First-principles data

Q: What does MN15-L give for InBPSb in P3m1?
A: The calculated lowest direct bandgap is 0.868 eV.

Task: estimate the GW (G₀W₀@r²SCAN) result for Al3GaMg2O8 in R3m (biaxial ε_∥ = +1.2%, (10-10) plane).
Answer: calculated lowest direct bandgap 6.335 eV